B3LYP+D3(BJ)-ATM predicts that C substituting for N in Zr3N4 (space group I41/amd) (1 in 16) (remark: doubtful) has a total spin moment m<sub>s</sub> of the cell of 0.500 μ_B and a maximum local spin moment of 0.180 μ_B.

PW91 gives the neutral I vacancy (V<sub>I</sub>) (site 1 of 3) in NaAlI<sub>4</sub> (space group Pnma) (24 atoms per supercell) a total spin moment m<sub>s</sub> of the cell of 1 μ_B and a maximum local spin moment of 0.208 μ_B.

r2SCAN gives N substituting for O in ferroelectric LiNbO3 (space group R3c) (1 in 24) a total spin moment m<sub>s</sub> of the cell of 1 μ_B and a maximum local spin moment of 0.634 μ_B.

PBEsol predicts that substitutional Fe on the Zn site (Fe<sub>Zn</sub>) (site 3 of 3) in Mg<sub>2</sub>Zn<sub>3</sub>O<sub>5</sub> (space group Cm) (1 out of 9) (remark: doubtful: the moment doesn't fit the electron count, so bands are partly filled on this k-mesh) has a total spin moment m<sub>s</sub> of the cell of 4.23 μ_B and a maximum local spin moment of 3.563 μ_B.

r2SCAN predicts that Sn substituting for Sb in half-Heusler ZrCoSb (space group F-43m) (1 in 8) (remark: doubtful) has a total spin moment m<sub>s</sub> of the cell of 0.413 μ_B and a maximum local spin moment of 0.051 μ_B.

LDA predicts that a neutral Hg-on-S antisite in Hg2SSe (space group P-4m2) (32-atom cell) has a total spin moment m<sub>s</sub> of the cell of 0.000 μ_B and a maximum local spin moment of 0.000 μ_B.

PBEsol gives substitutional C on the N site (C<sub>N</sub>) (next to 1 Al and 3 Ga) in GaAlN<sub>2</sub> (space group P3m1) (1 out of 18) (remark: doubtful: the moment doesn't fit the electron count, so bands are partly filled on this k-mesh) a total spin moment m<sub>s</sub> of the cell of 0.778 μ_B and a maximum local spin moment of 0.170 μ_B.

RPBE gives substitutional N on the O site (N<sub>O</sub>) in Ba<sub>2</sub>LaTaO<sub>6</sub> (space group R-3) (x_N = 8.33%) a total spin moment m<sub>s</sub> of the cell of 1 μ_B and a maximum local spin moment of 0.801 μ_B.

PBEsol predicts that substitutional Nb on the Zr site (Nb<sub>Zr</sub>) in cubic MnZrF<sub>6</sub> (1 out of 4) has a total spin moment m<sub>s</sub> of the cell of 21 μ_B and a maximum local spin moment of 4.568 μ_B.

PBEsol gives a neutral Al-on-P antisite defect (Al<sub>P</sub>) (site 4 of 6) in GaAlP<sub>2</sub> (space group P3m1) (36 atoms per supercell) (remark: doubtful) a total spin moment m<sub>s</sub> of the cell of 0.122 μ_B and a maximum local spin moment of 0.012 μ_B.

r²SCAN+rVV10 predicts that P substituting for O in rutile GeO2 (space group P42/mnm) (1 in 16) has a total spin moment m<sub>s</sub> of the cell of 1 μ_B and a maximum local spin moment of 0.433 μ_B.

revPBE+D3(BJ) predicts that a neutral Li-on-C antisite in LiC (space group Immm) (32-atom cell) has a total spin moment m<sub>s</sub> of the cell of 1 μ_B and a maximum local spin moment of 0.243 μ_B.

LDA predicts that I substituting for Te (site 1 of 2) in Al2TeSe (space group P3m1) (1 in 8) (remark: doubtful: the moment doesn't fit the electron count, so bands are partly filled on this k-mesh) has a total spin moment m<sub>s</sub> of the cell of 0.778 μ_B and a maximum local spin moment of 0.035 μ_B.

PBE+D3(BJ) gives Si substituting for Sb (3-fold site) in Sb2SSeTe (space group R3m) (1 in 14) a total spin moment m<sub>s</sub> of the cell of 1 μ_B and a maximum local spin moment of 0.159 μ_B.

PBE0 gives a neutral vacant phosphorus site (site 2 of 3) in Be₄AgLi₃P₄ (space group I4mm, no. 107) (simulation box of 24 atoms) (remark: doubtful: the moment doesn't fit the electron count, so bands are partly filled on this k-mesh) a total spin moment m<sub>s</sub> of the cell of 0.750 μ_B and a maximum local spin moment of 0.060 μ_B.

r2SCAN gives substitutional I on the S site (I<sub>S</sub>) (site 1 of 3) in HfZrS<sub>3</sub>Se (space group P3m1) (1 out of 12) (remark: doubtful: the moment doesn't fit the electron count, so bands are partly filled on this k-mesh) a total spin moment m<sub>s</sub> of the cell of 0.556 μ_B and a maximum local spin moment of 0.098 μ_B.